r²SCAN with spin–orbit coupling run on C16H16N4O4 (No. 2) finished: spin splitting of the valence band = 0.00 meV, valence-band spin-splitting constant = 0.00 eV Å, conduction-band spin splitting Δ_c = 0.00 meV, spin-splitting parameter α of the conduction band = 0.00 eV Å
r²SCAN with spin–orbit coupling run on SrTeS3 (Pna21) finished: spin splitting of the valence band = 13 meV, valence-band spin-splitting constant = 0.34 eV Å, conduction-band spin splitting Δ_c = 21 meV, spin-splitting parameter α of the conduction band = 0.56 eV Å